Calculated properties

At the DFT (r2SCAN) level, cubic Mg3TiIr2 [Fd-3m] shows a Ti–Ir nearest-neighbor distance of 2.60 Å and a Mg–Ir nearest-neighbor distance of 2.78 Å.